At the r2SCAN+U level, ZnMg6CuO8 in #123 shows a largest sphere-integrated spin magnetic moment of 0.70 μ_B.
According to r2SCAN, PdRbF3 in #221 has a CBM effective mass of 1.70 m₀.
According to r2SCAN, Ag2BaBS4 in #121 has a volume-normalized absorption cross section of a small nanosphere in water (400–700 nm) of 3.3 μm²/μm³ and a volume-normalized absorption cross section of a small nanosphere in water (700–1350 nm) of 17 μm²/μm³.
At the r2SCAN level, InAg2Sr in #62 shows an interband ε2 at 0.5 eV of 43, an interband ε2 at 0.75 eV of 37, an interband ε2 at 1 eV of 53, an interband ε2 at 1.25 eV of 37, an interband ε2 at 1.5 eV of 29 and an interband ε2 at 2 eV of 19.
According to HSE06, C6H14Ge3N2O6 in P21212 has a calculated bandgap of 5.5 eV.
According to r2SCAN, PdRaO2 in #63 has a c-axis hole effective mass of 0.35 m₀, an a-axis hole effective mass of 9.4 m₀ and a b-axis hole mass mh,b of 29 m₀.
According to r2SCAN+rVV10, Y7OsBr12 in R-3 has a net spin moment with SOC of 0.92 μB per formula unit.
According to r2SCAN, CoHoC in #131 has a g(EF) of 0.25 per eV per atom.